Simulation summary

Si0.5Ge0.5(100)-(2×1), with one Cl on each dimer atom, surface Si atom (bonded to 3 Ge, and to O of the adsorbate; 3.2 Å below the adsorbate-free surface's top heavy atom) beside reacted O2 (split into 2 × O (on Si)), coverage 0.82 per nm² / r2SCAN ΔSCF on r2SCAN+rVV10 geometries (remark: one random arrangement of the alloy; other products may be lower) / Si 2p3/2 binding energy (referenced to the vacuum level of the adsorbate-free surface, calibrated to one measured line): 106.01 eV / XPS chemical shift of Si 2p3/2 from the substrate component: 0.70 eV / Si 2p3/2 initial-state shift vs. the substrate line: 0.42 eV / Si 2p3/2 core-level shift from the substrate line (final-state part only): 0.28 eV